r2SCAN meta-GGA gives LaNiGa3 [I4mm] a volume of 19 Å³ per atom.